Simulation summary

We ran a mean-field microkinetic model on r²SCAN+rVV10//rev-vdW-DF2 (worse than guessing on published processes) on thermal ALD of ruthenium on (0001)-oriented ruthenium by sequential exposure to Ru(acac)2(CO)₂ and H₂O (doses: 10 Pa for 2 s then 100 Pa for 10 s, with 5 s purges, acac: acetylacetonate) (remark: this model missed its lab check; the model has no sink for the precursor's carbon, so any that stays limits growth; self-limited growth) and found that its net growth per cycle (GPC) of Ru at 300 °C is 2.0 atoms/nm² and its net growth per cycle (GPC) of Ru at 400 °C is 3.0 atoms/nm².